Calculated properties

Q: What does OFR2 give for Ag2GeS3 (Imm2)?
A: The density of states within about 0.2 eV of the Fermi level is 0.046 states/eV per atom.

Task: estimate the HISS result for ScTi3In3(0001) (P6_3/m) (d_slab = 9.4 Å).
Answer: density of states within about 0.2 eV of the Fermi level 0.471 states/eV per atom